Computed values

[r2SCAN] InAuS (R-3m): mean atomic volume = 24.7 Å3/atom
[DSH] LaFAt2 (R3m, #160): computed bandgap energy = 3.75 eV
[vdW-DF] magnesium nickel oxide (MgNi2O5) (Cmcm, #63), ferromagnetic (110) planes stacked antiferromagnetically (remark: doubtful: it includes the strain energy of another functional's geometry): ΔE relative to the ferromagnetic (FM) start = 6.97 meV per Ni atom
[r2SCAN] hafnium nickel oxide (Hf3NiO) (Cmcm, #63): ΔH_f = -1.36 eV/atom
[BEEF-vdW] La2Sc4Sb2S (Cm, #8), at the lattice parameters of La2Sc4As2S: electronic density of states near the Fermi level (within about 0.2 eV) = 0.988 states/eV per atom
[SCAN] intermetallic CuIn2Bi (R3m, #160): electronic density of states near the Fermi level (within about 0.2 eV) = 0.423 states/eV per atom, average Fermi velocity = 9.276 10⁵ m/s
[r2SCAN] MgCu4Sn (F-43m), -2.25% uniaxial strain along [001], other dimensions held: average nearest-neighbour interatomic distance = 2.572 Å, minimum first-shell coordination distance d_min of Cu = 2.436 Å, largest Cu–ligand distance in the first coordination shell = 2.486 Å
[HSE12] intermetallic Ru7Co (Fm-3m, #225), -0.8% equibiaxial strain in (001): electronic density of states near the Fermi level (within about 0.2 eV) = 0.710 states/eV per atom, energy relative to the unstrained structure = 3.233 meV atom⁻¹, direction-averaged in-plane stress σ_ip (positive for tension) = -5.193 GPa
[PET-OMAD-S (machine-learned potential)] hafnium ruthenium germanide (HfRuGe) (P-6m2, #187): ΔH_f = -0.61 eV/atom
[PBEsol] yttrium chromium aluminum oxide (YCr2AlO6) (R3, #146), ordering with R3 symmetry, 12% of pairs unlike (remark: not the ground state): mean atomic volume = 10.2 Å3/atom
[PET-OMAD-S (machine-learned potential)] ordered NiGe0.5Si0.5 (P2_1/m, #11), +1% equibiaxial strain in (001): mean atomic volume = 12.6 Å3/atom
[MS1] Cd3PbS4 (Pm-3m): computed bandgap energy = 0.00 eV
[SOGGA] strontium lithium zinc antimonide (Sr3Li2Zn2Sb4) (P-3m1, #164): minimum optical phonon frequency ω_min at the Γ point (imaginary modes negative) = 20.68 1/cm
[rev-vdW-DF2] intermetallic SrScIr2Ga2 (P-3m1, #164): ΔH_f = -0.70 eV/atom
[PET-OMat-S (machine-learned potential)] magnesium cobalt copper boride (MgCoCu2B) (P4/mmm, #123): ΔH_f = 0.00 eV/atom
[LDA] Fe3GaIn2 (P4/mmm) (remark: doubtful: it relaxed to a cell whose proportions differ from the given one's by over 8%): C13 = 127.1 GPa, C33 = 151.8 GPa, C44 = 99.87 GPa, largest on-site spin moment = 1.806 μ_B, magnetocrystalline anisotropy energy (positive for an easy axis) = -0.138 meV atom⁻¹, MAE per unit volume (positive for easy-axis anisotropy) = -1.638 MJ/m³
[r2SCAN] Ta4C3P (R-3m, #166): electronic density of states near the Fermi level (within about 0.2 eV) = 0.367 states/eV per atom
[rVV10] palladium niobium sulfide (PdNb2S6) (C2/m, #12), +2.4% equibiaxial strain in (010): electronic density of states near the Fermi level (within about 0.2 eV) = 0.182 states/eV per atom, energy relative to the unstrained structure = 7.781 meV atom⁻¹, direction-averaged in-plane stress σ_ip (positive for tension) = 2.451 GPa
[SCAN+rVV10] GeAs4STe6 (P-3m1, #164), +1.5% equibiaxial strain in (0001): mean atomic volume = 26.7 Å3/atom
[AM05] Li (I4/mmm): electronic density of states near the Fermi level (within about 0.4 eV) = 0.486 states/eV per atom
[MVS] barium cobalt osmium oxide (Ba2CoOsO6) (I4/mmm, #139) (remark: not the ground state; doubtful): electronic density of states near the Fermi level (within about 0.4 eV) = 0.425 states/eV per atom, spin polarization ratio near the Fermi energy = -99.94 %, largest on-site spin moment = 2.939 μ_B
[PBEsol] rubidium cobalt oxide (RbCo3O6) (C2/m, #12), +1% equibiaxial strain in (010): electronic density of states near the Fermi level (within about 0.2 eV) = 0.672 states/eV per atom, spin polarization ratio near the Fermi energy = -89.40 %, largest on-site spin moment = 0.544 μ_B, energy relative to the unstrained structure = 1.000 meV atom⁻¹, direction-averaged in-plane stress σ_ip (positive for tension) = 1.488 GPa
[r2SCAN] Hf3Pd4Si4 (Immm), on the lattice of Hf3Ni4Si4: average nearest-neighbour interatomic distance = 2.406 Å, ⟨d_NN⟩ (Pd site, 10-fold coordination) = 2.591 Å
[LAK] Lu5N3O3 (Pmm2, #25) (remark: doubtful: it includes the strain energy of another functional's geometry): ΔH_f = -2.46 eV/atom